{"formula": "NaCl-type SmBi", "xc": "r2SCAN+rVV10", "remark": "4f levels left out", "computed band gap [eV]": 0.00}